{"formula": "CsInTe3", "sg": "#14", "xc": "r2SCAN+rVV10", "gravimetric O2 uptake in the first step [%]": 3.8}
{"formula": "CdGeN2", "sg": "#122", "xc": "r²SCAN", "gravimetric O2 uptake in the first step [%]": 15.0}
{"formula": "K2HgCdP2", "sg": "Ibam", "xc": "r2SCAN+rVV10", "gravimetric O2 uptake in the first step [%]": 1.1}
{"formula": "HgPtSe3", "sg": "P-31c", "xc": "r2SCAN+rVV10", "gravimetric O2 uptake in the first step [%]": 3.6}